| Formula | Symmetry | Theory | Remark | Result |
|---|---|---|---|---|
| Sm3AgSiS7 (10-10) | No. 173 | the study of adsorption in HSE06+D4 (starting from r2SCAN's structures) | at this coverage | HSE06-D4 Ead of H 1.00 eV |
| Ni2ZnSb | Fm-3m | DFT-r2SCAN | - | G-modulus 29 GPa; Young's modulus 82 GPa |